DFT results

Compound & System & Functional & Remark & Infrared intensity per cell for polarization perpendicular to the surface [km/mol] \\
\hline
SiO$_{2}$(101) (α-cristobalite, 4.9 single silanols/nm²) & band of the Si-O stretch of OH bonded to Si (mixed with the motion of the slab's own bonds; bend of OH bonded to Hf and Si; 5 modes per cell) at the reacting site after the step O-H* + Hf(OMe)4 → O-Hf(OMe)3* + MeOH, 1.6 nm² cell & rev-vdW-DF2 & not checked against measurements; the product may have lower forms & 150 \\
otherwise H-covered Si(110) & band of the rock of SiH2 bonded to Ge and Si (mixed with the rock of SiH3 bonded to Si; one mode per cell) at the reacting site after the step Si2H6(g) → Si2H5* + H* (at two bonded surface atoms (bare Ge and bare Ge)), 1.3 nm² cell & PBEsol & not checked against measurements; the product may have lower forms; less sure, as it couples to atoms that were held & 0.5 \\